Calculated properties

2H-silicon carbide (11-20) surface, film thickness: 9.2 Å, termination: H by HSE06@PBE → ionization potential 5.66 eV
ordered W0.5Mo0.5S0.5Se1.5 (Cm, monoclinic), nanosheet, 2-layer slab by PBE (remark: doubtful) → ionization potential 5.19 eV